[LAK on r2SCAN geometries] amorphous InGaZnO4 generated with a cooling rate of 270 K/ps, In atom (bonded to 6 O; to 5 O without the defect; 3.02 Å from the defect) at interstitial H (charge -1; as a hydroxyl; nearest metals Zn at 2.5 Å, In at 2.7 Å, Ga at 2.9 Å, In at 3.0 Å and In at 3.0 Å) (remark: such values missed their lab check, which had only other elements; a learned potential made the glass; it may ionize in a larger cell; metals trap two of the electrons, and in HSE06 such forms are almost never as stable as charge +1; the sign means little, as η is near 1): C_Q (e²qQ/h) of ¹¹⁵In = 243 MHz
[r2SCAN with HSE06 band edges] CuAu-ordered GaAlAs2 (space group P-4m2), Pt on Ga's site, an ordered alloy: ZPL energy for electron capture by the 0 charge state = 0.96 eV, Franck–Condon shift for electron capture at charge 0 = 0.12 eV, ⟨ħω⟩ (e⁻ capture, initial q = 0) = 31 meV, lower-bound Huang-Rhys factor for capture of an electron by the defect with charge 0 = 4.0, classical barrier for nonradiative electron capture in the 0 charge state = 1.43 eV, emission FWHM at 300 K for electron capture in charge state 0 = 0.20 eV
[RPBE ΔSCF on r2SCAN+rVV10 geometries] (110) surface of molybdenum with a 2×1 superstructure of oxygen in threefold hollows at half-monolayer coverage, surface O atom (bonded to 3 Mo, and to W of the adsorbate; 0.1 Å above the adsorbate-free surface's top heavy atom; one of 2 alike) beside the adsorbed product of the step WF6 → WF5* + F*, 0.89 nm⁻² coverage (remark: its lab check passed, but had no case like this; the product may have lower forms): O 1s core-level binding energy (CLBE, Fermi-level reference, aligned to one measured peak) = 531.02 eV
[hybrid DFT (HSE06)] YAl3N4 (space group Cm), Co interstitial (Co_i), ordered alloy (remark: a lower state may be missing; a further charge may be stable; this method missed its lab check): upper limit of the stable charge-state range = 3 e
[PBEsol ΔSCF on r2SCAN+rVV10 geometries] Si0.5Ge0.5(100)-2×1 with 1 ML of H (one on every dimer atom), N atom (in C6H18HfN3; bonded to 2 C and Hf; one of 3 alike) of the adsorbed product of the step Si-H* + Hf(NMe2)4 → Si-Hf(NMe2)3* + HNMe2, 0.82 nm⁻² coverage (remark: not checked against measurements; one random arrangement of the alloy; the product may have lower forms): N 1s CLS vs. the N site with one Hf and 2 C as bonded neighbours in gas-phase TDMAHf = -0.14 eV
[transition-state theory on optB88-vdW//r2SCAN+rVV10] bare cobalt(0001), reaction C2H3O2* → C2H3O* + O* at a full inhibitor layer of acetic acid (bound by AcOH → C2H3O2* + ½ H2; 6.8 per nm²), 1.47 nm² surface unit cell (remark: r2SCAN+rVV10 missed its lab check on layers' densities and losses; other bonds change too): Arrhenius Ea,fwd at 250 °C = 1.06 eV, log10 k_fwd (k_fwd in s⁻¹) at 250 °C = 3.0, log10 of the forward turnover frequency in s⁻¹ at 250 °C, neglecting the reverse reaction = 3.0
[RPBE//rev-vdW-DF2] Rh(CH2CHCHCH2)Cp adsorbed on Rh(211) (remark: the same calculation in rev-vdW-DF2 missed its lab check): formation energy (against Rh(CH2CHCHCH2)Cp(g)) = -1.25 eV, reaction energy of formation from solid rhodium, gaseous CH4 and gaseous H2 = 10.52 eV
[r2SCAN on r2SCAN+rVV10 geometries] Hf2Si2O5N2 (amorphous), reaction Si-O + HF → Si-F + H-O of one molecule with one Si-O bond, lowest of all such bonds tested (remark: the same calculation in r2SCAN+rVV10 missed its lab check on reaction energies; a learned potential made the glass; the search is unsure in glasses with a metal; the attacked bond doesn't fully break): reaction energy relative to the gas-phase molecule and the pristine glass (negative = exothermic) = -0.83 eV
[r2SCAN+rVV10] substrate-free 1L 2H-MoS2 with one Li adatom (remark: depends on the cell's size; a carrier spreads over the cell; such values missed their lab check): (+1/0) level relative to the valence band maximum = 1.36 eV, (+1/0) level's depth below the conduction band minimum = 0.40 eV, absolute (+1/0) transition level (vacuum level = 0) = -4.80 eV
[DFT (r2SCAN)] a random fcc Ag0.5Au0.5 alloy: lattice constant a = 4.113 angstrom, mean first-neighbor Ag-Ag distance = 2.907 angstrom, average Ag-Au nearest-neighbor distance = 2.906 angstrom, mean first-neighbor Au-Au distance = 2.915 angstrom
[r2SCAN + transition-state theory] O-vacancy defect in a-In-Ga-Zn-O of metal composition In:Ga:Zn = 3:1:2 (atomic), realization no. 3 of the 168-atom cell (remark: a learned potential made the glass; not checked against measurements; corrected for the glass's own relaxation): lg(D / cm² s⁻¹) at 100 °C, Fermi level at EC, with trapping at charge 0 = -18.8, lg(D / cm² s⁻¹) at 200 °C, Fermi level at EC, with trapping at charge 0 = -15.1, lg(D / cm² s⁻¹) at 400 °C, Fermi level at EC, with trapping at charge 0 = -11.1
[HSE06 ΔSCF on r2SCAN geometries] amorphous In-Ga-Zn oxide (In:Ga:Zn = 2:2:1), O atom (of a hydroxyl; neighbours In at 2.20 Å (which has 5 O), In at 2.32 Å (4 O), In at 2.33 Å (6 O); H at 1.021 Å; 1.02 Å from the defect) at interstitial H (charge -1; as a hydroxyl; nearest metals In at 2.5 Å, In at 2.7 Å, Ga at 2.8 Å, In at 2.8 Å and In at 2.9 Å) (remark: a learned potential made the glass; metals trap two of the electrons, and in HSE06 such forms are almost never as stable as charge +1; without the cell's charged background, about 0.2 eV higher per unit of positive charge): O 1s chemical shift in binding energy, referenced to the average of all O sites in the defect-free film = 0.76 eV
[BEEF-vdW + harmonic transition-state theory on rescaled rev-vdW-DF2 geometries and vibrations] diffusion of subsurface O toward the Ni/Si-terminated NiSi(111) surface, axes b < a < c, 1.3 O atoms/nm², from its most stable site up to 2.15 Å deep to that on the surface (remark: not checked against measurements; a host atom moved far off its site; metastable, as a structure with a displaced host atom lies over 1 eV lower; rough, as the saddle is mainly a motion of other atoms; the saddle leads to a state with a displaced host atom): log₁₀ rate constant (s⁻¹) at 200 °C = 12.3, log₁₀ rate constant (s⁻¹) at 300 °C = 12.4, log₁₀ rate constant (s⁻¹) at 400 °C = 12.5
[rev-vdW-DF2] Ti(HBr)NBr3 adsorbed on N/Ti-terminated TiN(100): shortest interfacial Ti–N bond, adsorbate Ti to surface N = 2.06 angstrom, nearest-neighbour distance from adsorbate Ti to surface Ti = 2.78 angstrom, shortest interfacial Br–Ti bond, adsorbate Br to surface Ti = 2.64 angstrom, shortest interfacial N–Ti bond, adsorbate N to surface Ti = 1.84 angstrom, r_max(Ti–Br), adsorbate-internal bonds = 3.00 angstrom, length of the Br–H bond in the adsorbed state = 1.44 angstrom
[optB88-vdW//rev-vdW-DF2] SiH2N(CH3)2(ads) on CoSi2(111) with Si termination (remark: the same calculation in rev-vdW-DF2 missed its lab check): formation energy ΔEf with respect to gaseous CH4, NH3, SiH4 and H2 = -0.10 eV
[r2SCAN+rVV10] bare In0.5Ga0.5As(110), etch step HF(g) → F (on 1 In) + H (on 1 As) (HF splitting its H-F bond, starting over In and As), 1.46 nm² cell (remark: the alloy is an ordered stand-in; charges from the smooth valence density): Bader charge of the reacting As atom at the transition state = -0.58 e, Bader charge of the reacting In atom at the transition state = 0.74 e, Bader charge of the reacting F atom at the transition state = -0.75 e, Bader charge of the reacting H atom at the transition state = 0.25 e
[HSE06 on r2SCAN+rVV10 geometries] (10-10) 180° domain wall in wurtzite CdS, zigzag IDB*, +3% biaxial strain in the c-plane (remark: not checked against measurements): domain wall formation energy (DWE) = 74.1 mJ/m², Peierls energy barrier for one-step translation of the whole domain wall = 127.0 mJ/m²
[RPBE//rev-vdW-DF2] Al(acac)I adsorbed on Al/Co-terminated CoAl(110), acac: acetylacetonate (remark: the same calculation in rev-vdW-DF2 missed its lab check; a pose with a barely broken bond is lower; some starts fell apart, so it may be short-lived): formation energy w.r.t. Al(s) + CH4(g) + H2O(g) + HI(g) + H2(g) = 2.54 eV
[harmonic transition-state theory on rev-vdW-DF2] dissociation of MoO2(NH3)Cl* into MoO2Cl* and NH3* on Mo/N-terminated β-Mo2N(001) (remark: this method missed its lab check on barriers; DFT didn't follow the whole path): log10 k_fwd (s⁻¹) at 200 °C = 11.1, log10 k_fwd (s⁻¹) at 300 °C = 11.3, log10 k_fwd (s⁻¹) at 400 °C = 11.5
[transition-state theory on rev-vdW-DF2//r2SCAN+rVV10] OH-terminated amorphous SiO2 (4.1 OH nm⁻²), tetraisopropoxohafnium adsorbed on a full inhibitor layer of acetic acid (bound by AcOH + OH* → C2H3O2* + H2O; 3.4 per nm²), 1.45 nm² surface unit cell (remark: not checked against measurements; one patch of a glass that a learned potential made; the slab has a lower form; with estimated vibrations): Arrhenius Ea for molecular desorption at 250 °C = 1.26 eV, log10(k_des/s⁻¹) for molecular desorption at 150 °C = 8.1, log10(k_des/s⁻¹) for molecular desorption at 250 °C = 11.0, log10(k_des/s⁻¹) for molecular desorption at 350 °C = 12.9
[LC-ωPBE-D3(BJ)/SMD//B3LYP-D4 with no outer waters and a literature proton hydration energy] aqueous-phase conversion of [NiF(H2O)5]⁺ to [NiF(OH)(H2O)4] with release of H⁺ (remark: the same calculation in ωB97M-V/SMD missed its lab check; the method's mean absolute error on like measurements is 4.1 log units): negative base-10 logarithm of the acid dissociation constant at 25 °C = 13.7
[DFT-PBEsol] polar orthorhombic (Pca21) HfO2 with Si on 6.25% of the cation sites, (111) film at +2% biaxial strain, one quasi-random Hf30Si2O64 cell, uniform polarization reversal through the tetragonal structure (remark: not checked against measurements; the polar phase is strongly distorted; the tetragonal structure is distorted): ferroelectric switching energy barrier = 15.5 meV per formula unit, ΔE between final and initial polarization states, E_final − E_initial, with dopants kept on their original sites = 5.6 meV per formula unit, spontaneous polarization Ps (half the switched charge along c) = 34.5 μC/cm2
[r2SCAN on r2SCAN+rVV10 geometries] clean c-TaN(100) with a distorted structure, C atom (in CH3In; bonded to 3 H and In) of reacted InMe3 (split into CH3In (on Ta) and 2 × CH3 (on Ta)), 0.65 nm⁻² coverage (remark: the thin slab distorts; the surface is metastable, as it has a lower form; other products may be lower; the hole is probably overscreened in this small cell; a charge-transfer final state, so the main line may lie higher): Bader charge on core-ionised C, counting the hole's positive charge = -1.22 e, Bader electrons gained by the adsorbate upon core-hole creation (overestimates the charge transfer) = 0.71
[ωB97X-D3(BJ)] gaseous SiHFBr, name: bromofluorosilyl radical: net Hirshfeld spin population at the F site = 0.06, net Hirshfeld spin population at the Br site = 0.12
[RPBE at r2SCAN's lattice] HfZrO4 (space group Pc), H-H pair (H_i–H_i), polar orthorhombic phase, Hf and Zr in alternate (001) planes, charge 0, C1 symmetry, local vibrational mode: the 3rd highest of 4, mainly a rattling of the whole H2 molecule: harmonic wavenumber = 952 1/cm
[ωB97X-D3(BJ)] transition state of the gas-phase protolysis RhCp(CO)2 + CH3OH → Rh(CH3O)(CO)2 + CpH, on the S = 0 spin surface: breaking Rh–C bond length = 2.38 angstrom, Mayer bond order (MBO) of the Rh–C bond being broken = 0.64, breaking H–O bond length = 1.40 angstrom, Mayer bond order (MBO) of the H–O bond being broken = 0.24, r_Rh–O (forming bond) = 2.03 angstrom, Mayer bond order between the bond-forming Rh and O atoms = 0.48
[HSE06-D3(BJ)//r2SCAN+rVV10] SrF2(s) (space group Fm-3m), etch reaction SrF2(s) + C2H6(g) → SrF(C2H5)(g) + HF(g) (remark: only r2SCAN+rVV10 has a lab check's verdict): overall reaction energy per removed atom = 7.40 eV
[r2SCAN+rVV10//rev-vdW-DF2] H2 on tetragonal MoSi2(112) with Si termination (remark: the same calculation in rev-vdW-DF2 missed its lab check): adsorption energy E_ads (negative = bound) = -0.06 eV
[r2SCAN+rVV10] fluorinated m-ZrO2(-111) with 18.0 F/nm², reaction Zr(THF)* + 4 F* → Zr vacancy + ZrF4(THF)(g) at a top Zr atom (originally bonded to already come out onto the surface, 6.4 Å from its site, and has 6 F), reconstructed surface, 1.33 nm² cell (remark: not checked against measurements; includes a rearrangement of the surface; the surface has many rebuilt forms, and lower ones may exist; the surface is metastable, as it has a lower form): ΔE_des of the etch product = 3.08 eV
[ωB97X-D3(BJ)] gaseous SnCl3(NH2), name: amidotrichlorotin: min. Sn-Cl distance (centre to ligand) = 2.284 angstrom, longest center-to-ligand Sn–Cl distance = 2.297 angstrom, Sn-N internuclear distance = 1.986 angstrom, minimum bond angle θ(Cl–Sn–Cl) = 107 °, ∠(Cl–Sn–Cl)_max = 110 °, smallest Cl–Sn–N valence angle = 108 °
[PBEsol on HSE06 geometries] wurtzite ZnO (space group P6_3mc), missing Zn atom (V_Zn), charge -1, spin 1/2, about Cs symmetry, nucleus: Zn with 4 O at 1.96 to 1.99 Å, 3.55 Å from the atom with the most spin, mean of 2 alike: ⁶⁷Zn electric quadrupole coupling e²qQ/h = 2.99 MHz, spin density integrated over the atom's Voronoi cell = 0.001 electrons
[LDA on r2SCAN+rVV10 geometries] (111)-oriented polar orthorhombic Hf0.5Zr0.5O2 (space group Pca2_1) between short-circuited (0001)-oriented ruthenium electrodes, 6 cation planes thick, ordered alloy, hcp Ru strained to fit the film, abrupt single-domain model, polarization counted from cubic fluorite, polarized from bottom to top, with one O vacancy just under cation plane 6 from the bottom (by its place in the cubic fluorite), on a site that is threefold in the bulk, one per 45 Å², neutral cell (remark: not checked against measurements): energy of vacancy formation (uncorrected, O2 reservoir at 0 K) = 5.04 eV